Relaxed structures from a DFT study of N2H4 adsorbed on Ru(10-15) precovered with 1.8 acac per nm²

They can include metastable forms and reference structures, such as a clean host or a free molecule. Learned potentials proposed many of the starting structures, and made any amorphous part.

A slab (C15H25N2O6Ru100), relaxed in rev-vdW-DF2 with the first 50 atoms held:
148
Lattice="14.2115 0 0 -6.4626 11.9131 0 0 0 25" pbc="T T F"
Ru 7.378 0.919 6
Ru 6.086 3.301 6
Ru 4.793 5.684 6
Ru 3.501 8.067 6
Ru 2.208 10.449 6
Ru 0.273 0.148 6.134
Ru -1.02 2.53 6.134
Ru -2.312 4.913 6.134
Ru -3.605 7.296 6.134
Ru -4.897 9.678 6.134
Ru 4.793 1.058 6.803
Ru 3.501 3.441 6.803
Ru 2.208 5.824 6.803
Ru 0.916 8.206 6.803
Ru -0.377 10.589 6.803
Ru 11.899 0.287 6.937
Ru 10.607 2.67 6.937
Ru 9.314 5.053 6.937
Ru 8.022 7.435 6.937
Ru 6.729 9.818 6.937
Ru 2.208 1.198 7.607
Ru 0.916 3.581 7.607
Ru -0.377 5.963 7.607
Ru -1.669 8.346 7.607
Ru -2.962 10.729 7.607
Ru 9.314 0.427 7.741
Ru 8.022 2.81 7.741
Ru 6.729 5.192 7.741
Ru 5.437 7.575 7.741
Ru 4.144 9.957 7.741
Ru -0.377 1.338 8.411
Ru -1.669 3.72 8.411
Ru -2.962 6.103 8.411
Ru -4.254 8.485 8.411
Ru -5.547 10.868 8.411
Ru 6.729 0.567 8.544
Ru 5.437 2.949 8.544
Ru 4.144 5.332 8.544
Ru 2.852 7.714 8.544
Ru 1.559 10.097 8.544
Ru 11.25 1.477 9.214
Ru 9.957 3.86 9.214
Ru 8.665 6.242 9.214
Ru 7.372 8.625 9.214
Ru 6.08 11.008 9.214
Ru 4.144 0.706 9.348
Ru 2.852 3.089 9.348
Ru 1.559 5.471 9.348
Ru 0.267 7.854 9.348
Ru -1.026 10.237 9.348
Ru 8.67 1.617 10.02
Ru 7.379 4.001 10.018
Ru 6.089 6.383 10.015
Ru 4.794 8.763 10.023
Ru 3.508 11.154 10.022
Ru 1.569 0.856 10.124
Ru 0.273 3.236 10.14
Ru -1.013 5.613 10.14
Ru -2.303 7.997 10.124
Ru -3.604 10.378 10.109
Ru 6.072 1.757 10.788
Ru 4.787 4.134 10.79
Ru 3.492 6.529 10.782
Ru 2.2 8.902 10.776
Ru 0.907 11.28 10.78
Ru 13.181 0.964 10.935
Ru 11.88 3.368 10.933
Ru 10.591 5.75 10.952
Ru 9.292 8.131 10.955
Ru 8.016 10.499 10.951
Ru 2.186 4.274 11.637
Ru -0.392 9.036 11.639
Ru -1.715 11.426 11.618
Ru 10.587 1.105 11.727
Ru 3.493 1.892 11.668
Ru 9.289 3.491 11.728
Ru 8 5.874 11.721
Ru 0.911 6.664 11.666
Ru 6.708 8.257 11.713
Ru 5.411 10.64 11.723
Ru 0.866 1.975 12.327
Ru -1.73 6.833 12.324
Ru -2.992 9.175 12.314
Ru -4.276 11.562 12.323
Ru -0.43 4.374 12.401
Ru 7.943 1.23 12.474
Ru 6.647 3.602 12.486
Ru 5.382 6.007 12.47
Ru 4.051 8.372 12.49
Ru 2.824 10.776 12.458
Ru 12.52 2.136 13.11
Ru 9.996 6.993 13.12
Ru 8.737 9.357 13.144
Ru 7.439 11.713 13.111
Ru 11.255 4.597 13.16
Ru 5.507 1.439 13.337
Ru 4.195 3.846 13.271
Ru 2.933 6.183 13.276
Ru 1.586 8.587 13.327
Ru 0.288 10.94 13.276
O -0.287 4.548 14.552
H 2.124 3.147 14.837
O 8.931 7.875 14.796
O 7.612 10.364 14.771
H 9.686 1.691 14.87
H -0.599 7.147 14.857
N 2.878 3.826 15.029
C -1.386 5.135 15.011
H 1.216 5.054 14.998
H 4.875 10.54 14.984
H -3.699 11.71 15.014
O 12.298 2.135 15.086
C 11.328 3.054 15.135
N 2.271 5.169 15.068
H 7.775 5.478 15.059
O 1.294 9.082 15.222
H -1.175 9.414 15.226
C -0.697 10.397 15.228
O 5.154 0.837 15.281
C 11.612 4.452 15.321
C 0.769 10.355 15.269
H 9.188 3.302 15.44
C -1.597 11.48 15.389
C 9.967 2.533 15.521
C 6.752 9.756 15.539
C -1.19 6.53 15.552
C 7.931 7.533 15.562
H -3.269 10.116 15.71
C -3.031 11.187 15.725
H 10.85 5.044 15.835
H -2.141 7.034 15.771
H 2.603 11.366 15.758
H 3.302 3.588 15.935
H 2.524 5.633 15.947
C 5.524 10.526 15.886
C 7.883 6.097 15.972
C 6.925 8.427 15.956
H 7.589 0.413 16.08
C 1.564 11.32 16.113
H 5.768 11.577 16.107
H 8.83 5.806 16.454
H -0.606 6.457 16.49
H 10.01 2.16 16.561
H 6.148 8.023 16.604
H 7.049 5.884 16.651
H 4.963 10.071 16.712
H -3.245 11.593 16.729
H 1.57 10.966 17.161

A slab (C15H25N2O6Ru100), relaxed in rev-vdW-DF2 with the first 50 atoms held:
148
Lattice="14.2115 0 0 -6.4626 11.9131 0 0 0 25" pbc="T T F"
Ru 7.378 0.919 6
Ru 6.086 3.301 6
Ru 4.793 5.684 6
Ru 3.501 8.067 6
Ru 2.208 10.449 6
Ru 0.273 0.148 6.134
Ru -1.02 2.53 6.134
Ru -2.312 4.913 6.134
Ru -3.605 7.296 6.134
Ru -4.897 9.678 6.134
Ru 4.793 1.058 6.803
Ru 3.501 3.441 6.803
Ru 2.208 5.824 6.803
Ru 0.916 8.206 6.803
Ru -0.377 10.589 6.803
Ru 11.899 0.287 6.937
Ru 10.607 2.67 6.937
Ru 9.314 5.053 6.937
Ru 8.022 7.435 6.937
Ru 6.729 9.818 6.937
Ru 2.208 1.198 7.607
Ru 0.916 3.581 7.607
Ru -0.377 5.963 7.607
Ru -1.669 8.346 7.607
Ru -2.962 10.729 7.607
Ru 9.314 0.427 7.741
Ru 8.022 2.81 7.741
Ru 6.729 5.192 7.741
Ru 5.437 7.575 7.741
Ru 4.144 9.957 7.741
Ru -0.377 1.338 8.411
Ru -1.669 3.72 8.411
Ru -2.962 6.103 8.411
Ru -4.254 8.485 8.411
Ru -5.547 10.868 8.411
Ru 6.729 0.567 8.544
Ru 5.437 2.949 8.544
Ru 4.144 5.332 8.544
Ru 2.852 7.714 8.544
Ru 1.559 10.097 8.544
Ru 11.25 1.477 9.214
Ru 9.957 3.86 9.214
Ru 8.665 6.242 9.214
Ru 7.372 8.625 9.214
Ru 6.08 11.008 9.214
Ru 4.144 0.706 9.348
Ru 2.852 3.089 9.348
Ru 1.559 5.471 9.348
Ru 0.267 7.854 9.348
Ru -1.026 10.237 9.348
Ru 8.671 1.62 10.018
Ru 7.378 4.001 10.02
Ru 6.088 6.377 10.012
Ru 4.789 8.767 10.017
Ru 3.509 11.153 10.024
Ru 1.567 0.855 10.132
Ru 0.274 3.237 10.14
Ru -1.011 5.614 10.138
Ru -2.306 7.996 10.128
Ru -3.607 10.375 10.123
Ru 6.077 1.761 10.785
Ru 4.795 4.134 10.782
Ru 3.5 6.531 10.773
Ru 2.201 8.904 10.776
Ru 0.917 11.284 10.776
Ru 13.185 0.963 10.949
Ru 11.882 3.366 10.927
Ru 9.301 8.115 10.93
Ru 8.004 10.515 10.927
Ru 10.59 5.756 10.956
Ru 2.188 4.27 11.641
Ru -0.403 9.041 11.649
Ru -1.711 11.421 11.607
Ru 10.585 1.111 11.733
Ru 3.49 1.882 11.66
Ru 9.293 3.494 11.733
Ru 8.013 5.876 11.72
Ru 0.91 6.665 11.658
Ru 6.689 8.25 11.707
Ru 5.429 10.652 11.718
Ru 0.885 2.004 12.33
Ru -1.7 6.831 12.322
Ru -2.992 9.166 12.318
Ru -4.293 11.554 12.324
Ru -0.423 4.376 12.394
Ru 7.964 1.239 12.466
Ru 6.643 3.615 12.486
Ru 5.38 6.002 12.47
Ru 4.066 8.366 12.48
Ru 2.829 10.779 12.454
Ru 12.504 2.166 13.113
Ru 11.259 4.587 13.148
Ru 8.625 9.299 13.11
Ru 10.012 7.014 13.161
Ru 7.466 11.7 13.166
Ru 5.481 1.409 13.32
Ru 4.166 3.819 13.268
Ru 2.924 6.192 13.262
Ru 1.58 8.586 13.305
Ru 0.287 10.932 13.281
O -0.192 4.532 14.553
H 5.677 8.951 14.725
H 6.625 7.207 14.835
H 9.506 2.066 14.882
H -0.292 7.12 14.902
O 12.179 2.227 15.049
H 1.369 4.968 14.969
C -1.231 5.178 15.041
H 3.301 0.482 15.072
C 11.295 3.232 15.125
N 2.38 5.253 15.133
H 7.815 5.922 15.102
C 8.702 7.868 15.118
C 7.474 10.153 15.138
H -2.928 10.627 15.143
N 3.2 4.038 15.244
O 9.903 7.278 15.182
O 1.54 9.09 15.232
O 7.661 11.475 15.163
O 5.824 1.092 15.35
C 11.704 4.6 15.303
C 8.65 9.31 15.255
C 1.108 10.384 15.296
C -1.1 11.765 15.326
C 7.535 6.945 15.388
H -0.908 9.64 15.41
C 6.058 9.707 15.43
C -0.321 10.563 15.363
H 5.404 10.587 15.362
H 3.042 11.346 15.36
H 2.612 3.245 15.534
C -2.584 11.588 15.549
C 9.908 2.833 15.56
H 9.218 3.687 15.566
C -0.965 6.562 15.572
H -4.642 9.805 15.576
H -1.892 7.128 15.736
H 10.981 5.268 15.779
H 8.137 0.456 15.912
C 2.085 11.352 15.905
H 3.923 4.182 15.958
H 2.43 5.805 15.999
H -0.444 6.462 16.544
H 7.307 6.964 16.47
H 5.996 9.291 16.45
H 9.963 2.399 16.575
H -2.787 11.611 16.636
H 2.287 11.038 16.946

A slab (C15H25N2O6Ru100), relaxed in rev-vdW-DF2 with the first 50 atoms held:
148
Lattice="14.2115 0 0 -6.4626 11.9131 0 0 0 25" pbc="T T F"
Ru 7.378 0.919 6
Ru 6.086 3.301 6
Ru 4.793 5.684 6
Ru 3.501 8.067 6
Ru 2.208 10.449 6
Ru 0.273 0.148 6.134
Ru -1.02 2.53 6.134
Ru -2.312 4.913 6.134
Ru -3.605 7.296 6.134
Ru -4.897 9.678 6.134
Ru 4.793 1.058 6.803
Ru 3.501 3.441 6.803
Ru 2.208 5.824 6.803
Ru 0.916 8.206 6.803
Ru -0.377 10.589 6.803
Ru 11.899 0.287 6.937
Ru 10.607 2.67 6.937
Ru 9.314 5.053 6.937
Ru 8.022 7.435 6.937
Ru 6.729 9.818 6.937
Ru 2.208 1.198 7.607
Ru 0.916 3.581 7.607
Ru -0.377 5.963 7.607
Ru -1.669 8.346 7.607
Ru -2.962 10.729 7.607
Ru 9.314 0.427 7.741
Ru 8.022 2.81 7.741
Ru 6.729 5.192 7.741
Ru 5.437 7.575 7.741
Ru 4.144 9.957 7.741
Ru -0.377 1.338 8.411
Ru -1.669 3.72 8.411
Ru -2.962 6.103 8.411
Ru -4.254 8.485 8.411
Ru -5.547 10.868 8.411
Ru 6.729 0.567 8.544
Ru 5.437 2.949 8.544
Ru 4.144 5.332 8.544
Ru 2.852 7.714 8.544
Ru 1.559 10.097 8.544
Ru 11.25 1.477 9.214
Ru 9.957 3.86 9.214
Ru 8.665 6.242 9.214
Ru 7.372 8.625 9.214
Ru 6.08 11.008 9.214
Ru 4.144 0.706 9.348
Ru 2.852 3.089 9.348
Ru 1.559 5.471 9.348
Ru 0.267 7.854 9.348
Ru -1.026 10.237 9.348
Ru 8.679 1.619 10.019
Ru 7.37 4.006 10.02
Ru 6.088 6.392 10.021
Ru 4.792 8.766 10.01
Ru 3.501 11.151 10.025
Ru 1.579 0.854 10.13
Ru 0.278 3.235 10.126
Ru -1.014 5.616 10.127
Ru -2.314 7.994 10.121
Ru -3.596 10.388 10.127
Ru 6.079 1.757 10.771
Ru 4.801 4.143 10.775
Ru 3.503 6.533 10.783
Ru 2.2 8.902 10.786
Ru 0.899 11.289 10.78
Ru 11.886 3.353 10.93
Ru 10.587 5.758 10.92
Ru 13.179 0.988 10.952
Ru 9.287 8.122 10.971
Ru 8.009 10.509 10.95
Ru 2.181 4.273 11.64
Ru -0.403 9.006 11.614
Ru -1.685 11.425 11.638
Ru 10.59 1.12 11.725
Ru 3.506 1.89 11.656
Ru 9.266 3.491 11.716
Ru 8.007 5.887 11.715
Ru 0.904 6.669 11.666
Ru 6.717 8.261 11.741
Ru 5.395 10.641 11.729
Ru 0.904 2.065 12.314
Ru -0.399 4.408 12.319
Ru -1.704 6.78 12.323
Ru -2.977 9.14 12.308
Ru -4.28 11.521 12.36
Ru 7.986 1.253 12.457
Ru 6.642 3.592 12.489
Ru 5.386 6.009 12.47
Ru 4.056 8.374 12.485
Ru 2.771 10.76 12.475
Ru 11.218 4.546 13.101
Ru 7.401 11.775 13.135
Ru 12.615 2.246 13.156
Ru 10.044 6.931 13.151
Ru 8.729 9.396 13.16
Ru 5.471 1.413 13.325
Ru 4.162 3.815 13.255
Ru 2.897 6.185 13.26
Ru 1.623 8.605 13.339
Ru 0.267 10.956 13.278
O -4.508 10.879 14.448
H 8.43 3.885 14.741
O 7.615 8.953 14.849
H 2.323 1.524 14.852
H 9.523 2.26 14.888
H -1.27 7.252 14.867
C -5.482 11.758 14.878
H 1.685 4.68 15.006
C 11.519 3.118 15.144
C 10.091 5.282 15.118
O 10.131 6.62 15.137
H 4.98 9.161 15.11
O 5.686 0.908 15.222
O 12.762 2.637 15.179
C 11.343 4.561 15.238
N 2.539 5.213 15.234
C -0.768 10.435 15.21
H -1.856 10.562 15.194
H 10.806 1.107 15.282
H 7.986 5.515 15.283
O 0.915 8.676 15.271
C 6.949 9.963 15.301
C 7.428 11.302 15.32
C -0.006 11.682 15.276
N 3.626 4.245 15.358
C 8.72 4.708 15.41
C -0.322 9.099 15.362
C 1.556 1.088 15.516
C 10.434 2.121 15.482
H -1.982 5.141 15.515
H 0.765 1.824 15.719
H 4.442 4.742 15.733
C -1.327 8.032 15.655
H -2.359 8.397 15.708
H 8.27 0.761 15.846
H 13.29 0.125 15.859
C 5.606 9.638 15.887
H 3.383 3.467 15.991
H 2.383 5.742 16.104
H 1.839 10.9 16.089
C 1.217 11.802 16.15
H 5.088 10.525 16.273
H 8.681 4.34 16.449
H 2.047 0.804 16.467
H 10.173 2.204 16.553
H -1.06 7.546 16.608
H 5.737 8.901 16.695
H 7.361 0.034 17.199

A slab (C15H25N2O6Ru100), relaxed in rev-vdW-DF2 with the first 50 atoms held:
148
Lattice="14.2115 0 0 -6.4626 11.9131 0 0 0 25" pbc="T T F"
Ru 7.378 0.919 6
Ru 6.086 3.301 6
Ru 4.793 5.684 6
Ru 3.501 8.067 6
Ru 2.208 10.449 6
Ru 0.273 0.148 6.134
Ru -1.02 2.53 6.134
Ru -2.312 4.913 6.134
Ru -3.605 7.296 6.134
Ru -4.897 9.678 6.134
Ru 4.793 1.058 6.803
Ru 3.501 3.441 6.803
Ru 2.208 5.824 6.803
Ru 0.916 8.206 6.803
Ru -0.377 10.589 6.803
Ru 11.899 0.287 6.937
Ru 10.607 2.67 6.937
Ru 9.314 5.053 6.937
Ru 8.022 7.435 6.937
Ru 6.729 9.818 6.937
Ru 2.208 1.198 7.607
Ru 0.916 3.581 7.607
Ru -0.377 5.963 7.607
Ru -1.669 8.346 7.607
Ru -2.962 10.729 7.607
Ru 9.314 0.427 7.741
Ru 8.022 2.81 7.741
Ru 6.729 5.192 7.741
Ru 5.437 7.575 7.741
Ru 4.144 9.957 7.741
Ru -0.377 1.338 8.411
Ru -1.669 3.72 8.411
Ru -2.962 6.103 8.411
Ru -4.254 8.485 8.411
Ru -5.547 10.868 8.411
Ru 6.729 0.567 8.544
Ru 5.437 2.949 8.544
Ru 4.144 5.332 8.544
Ru 2.852 7.714 8.544
Ru 1.559 10.097 8.544
Ru 11.25 1.477 9.214
Ru 9.957 3.86 9.214
Ru 8.665 6.242 9.214
Ru 7.372 8.625 9.214
Ru 6.08 11.008 9.214
Ru 4.144 0.706 9.348
Ru 2.852 3.089 9.348
Ru 1.559 5.471 9.348
Ru 0.267 7.854 9.348
Ru -1.026 10.237 9.348
Ru 8.679 1.619 10.018
Ru 7.37 4.005 10.021
Ru 6.088 6.391 10.021
Ru 4.791 8.767 10.01
Ru 3.5 11.151 10.024
Ru 1.578 0.855 10.129
Ru 0.277 3.235 10.125
Ru -1.014 5.616 10.128
Ru -2.313 7.994 10.122
Ru -3.596 10.389 10.127
Ru 6.079 1.757 10.77
Ru 4.8 4.143 10.773
Ru 3.507 6.535 10.773
Ru 2.2 8.901 10.784
Ru 0.898 11.29 10.78
Ru 11.886 3.353 10.93
Ru 10.587 5.757 10.92
Ru 8.009 10.509 10.949
Ru 13.178 0.988 10.951
Ru 9.289 8.124 10.97
Ru 2.175 4.27 11.633
Ru -0.401 9.004 11.614
Ru -1.685 11.427 11.64
Ru 10.591 1.119 11.723
Ru 3.505 1.886 11.657
Ru 9.264 3.491 11.716
Ru 8.004 5.888 11.717
Ru 0.904 6.673 11.663
Ru 6.717 8.26 11.741
Ru 5.393 10.636 11.73
Ru 0.902 2.061 12.315
Ru -0.395 4.409 12.322
Ru -1.706 6.781 12.324
Ru -2.976 9.141 12.309
Ru -4.281 11.522 12.36
Ru 7.987 1.253 12.458
Ru 6.654 3.592 12.486
Ru 5.396 6.016 12.46
Ru 4.059 8.379 12.485
Ru 2.771 10.761 12.474
Ru 11.214 4.545 13.101
Ru 7.396 11.771 13.134
Ru 12.61 2.244 13.154
Ru 4.146 3.815 13.245
Ru 2.881 6.161 13.249
Ru 10.041 6.931 13.151
Ru 8.727 9.394 13.159
Ru 5.471 1.417 13.323
Ru 1.627 8.602 13.339
Ru 0.266 10.957 13.279
O -4.509 10.879 14.447
H 8.417 3.908 14.749
H 2.321 1.534 14.856
H 9.503 2.27 14.867
H -1.241 7.254 14.855
O 7.614 8.953 14.85
C -5.48 11.759 14.882
C 11.503 3.117 15.139
C 10.093 5.291 15.12
O 10.141 6.628 15.14
H 4.98 9.157 15.082
O 5.687 0.915 15.223
O 12.741 2.622 15.175
C 11.342 4.561 15.238
C -0.764 10.44 15.215
H -1.852 10.561 15.198
H 10.776 1.112 15.281
N 4.112 4.5 15.343
H 7.995 5.542 15.302
O 0.934 8.695 15.277
C 6.945 9.967 15.291
C 7.429 11.304 15.32
C -0.006 11.689 15.277
C 8.72 4.725 15.42
H 5.015 4.985 15.43
N 3.061 5.521 15.36
C -0.308 9.106 15.362
C 1.554 1.092 15.514
C 10.408 2.129 15.473
H 2.169 5.036 15.515
H -1.978 5.133 15.514
C -1.308 8.031 15.645
H 0.763 1.827 15.714
H -2.342 8.389 15.695
H 8.267 0.773 15.847
H 13.289 0.129 15.854
C 5.593 9.647 15.863
H 4.013 3.827 16.117
H 3.2 6.206 16.116
H 1.844 10.912 16.086
C 1.218 11.812 16.149
H 5.066 10.538 16.226
H 2.045 0.813 16.465
H 10.137 2.22 16.541
H 8.686 4.353 16.459
H -1.041 7.542 16.597
H 5.717 8.926 16.687
H 7.363 0.039 17.2

A slab (C15H25N2O6Ru100), relaxed in rev-vdW-DF2 with the first 50 atoms held:
148
Lattice="14.2115 0 0 -6.4626 11.9131 0 0 0 25" pbc="T T F"
Ru 7.378 0.919 6
Ru 6.086 3.301 6
Ru 4.793 5.684 6
Ru 3.501 8.067 6
Ru 2.208 10.449 6
Ru 0.273 0.148 6.134
Ru -1.02 2.53 6.134
Ru -2.312 4.913 6.134
Ru -3.605 7.296 6.134
Ru -4.897 9.678 6.134
Ru 4.793 1.058 6.803
Ru 3.501 3.441 6.803
Ru 2.208 5.824 6.803
Ru 0.916 8.206 6.803
Ru -0.377 10.589 6.803
Ru 11.899 0.287 6.937
Ru 10.607 2.67 6.937
Ru 9.314 5.053 6.937
Ru 8.022 7.435 6.937
Ru 6.729 9.818 6.937
Ru 2.208 1.198 7.607
Ru 0.916 3.581 7.607
Ru -0.377 5.963 7.607
Ru -1.669 8.346 7.607
Ru -2.962 10.729 7.607
Ru 9.314 0.427 7.741
Ru 8.022 2.81 7.741
Ru 6.729 5.192 7.741
Ru 5.437 7.575 7.741
Ru 4.144 9.957 7.741
Ru -0.377 1.338 8.411
Ru -1.669 3.72 8.411
Ru -2.962 6.103 8.411
Ru -4.254 8.485 8.411
Ru -5.547 10.868 8.411
Ru 6.729 0.567 8.544
Ru 5.437 2.949 8.544
Ru 4.144 5.332 8.544
Ru 2.852 7.714 8.544
Ru 1.559 10.097 8.544
Ru 11.25 1.477 9.214
Ru 9.957 3.86 9.214
Ru 8.665 6.242 9.214
Ru 7.372 8.625 9.214
Ru 6.08 11.008 9.214
Ru 4.144 0.706 9.348
Ru 2.852 3.089 9.348
Ru 1.559 5.471 9.348
Ru 0.267 7.854 9.348
Ru -1.026 10.237 9.348
Ru 8.67 1.62 10.022
Ru 7.373 4.003 10.021
Ru 6.088 6.379 10.013
Ru 4.788 8.765 10.018
Ru 3.506 11.151 10.025
Ru 1.569 0.855 10.13
Ru 0.273 3.237 10.139
Ru -1.01 5.614 10.137
Ru -2.304 7.996 10.127
Ru -3.602 10.377 10.124
Ru 6.076 1.758 10.767
Ru 4.793 4.135 10.782
Ru 3.497 6.529 10.776
Ru 2.205 8.907 10.774
Ru 0.918 11.287 10.774
Ru 13.184 0.961 10.947
Ru 11.88 3.363 10.926
Ru 9.301 8.112 10.931
Ru 8.004 10.511 10.928
Ru 10.59 5.753 10.955
Ru 2.18 4.271 11.638
Ru -0.396 9.041 11.642
Ru -1.696 11.425 11.63
Ru 10.586 1.109 11.727
Ru 3.49 1.887 11.666
Ru 9.285 3.491 11.735
Ru 8.013 5.886 11.718
Ru 0.905 6.661 11.66
Ru 6.692 8.249 11.713
Ru 5.423 10.648 11.73
Ru 0.887 2.01 12.321
Ru -1.699 6.825 12.322
Ru -2.985 9.164 12.315
Ru -4.277 11.556 12.318
Ru -0.434 4.372 12.392
Ru 7.952 1.257 12.466
Ru 6.628 3.582 12.494
Ru 5.376 5.999 12.471
Ru 4.053 8.366 12.485
Ru 2.849 10.765 12.459
Ru 12.507 2.151 13.108
Ru 11.248 4.575 13.149
Ru 8.652 9.306 13.107
Ru 10.021 7.015 13.156
Ru 7.471 11.703 13.157
Ru 5.443 1.416 13.326
Ru 4.162 3.839 13.267
Ru 2.915 6.191 13.268
Ru 1.535 8.562 13.304
Ru 0.316 10.966 13.296
O -0.248 4.482 14.549
H 9.505 1.931 14.861
H 1.287 4.962 14.946
H -0.413 7.078 14.876
H 6.622 7.468 14.916
H 5.774 9.295 14.868
H -2.548 10.351 14.86
O 12.156 2.156 15.046
C -1.302 5.117 15.035
C 11.258 3.147 15.121
N 2.311 5.21 15.1
H 7.723 6.092 15.099
C 8.754 7.963 15.125
O -6.258 11.626 15.13
O 5.235 0.753 15.173
N 3.084 3.959 15.181
O 9.91 7.283 15.167
C 8.816 9.406 15.241
C 7.688 10.32 15.169
C -0.711 11.403 15.177
H 2.446 3.166 15.343
C 11.647 4.518 15.313
O 1.226 8.917 15.321
C 7.531 7.125 15.423
C 0.711 11.31 15.444
C 9.872 2.721 15.536
H 9.158 3.555 15.511
H -1.223 9.329 15.51
H -4.428 9.845 15.498
C 1.57 10.176 15.489
C -1.688 10.321 15.549
C -1.047 6.501 15.567
H 3.628 9.598 15.615
C 6.275 9.969 15.579
H 5.707 10.906 15.618
H 3.386 11.375 15.615
H 7.666 0.351 15.656
H 10.915 5.175 15.792
H -1.979 7.045 15.768
H 3.739 4.01 15.97
H 2.392 5.738 15.978
C 2.983 10.412 15.96
H -0.485 6.407 16.516
H 7.351 7.127 16.514
H 9.92 2.309 16.561
H 6.265 9.498 16.577
H -2.056 10.507 16.575
H 2.984 10.419 17.065
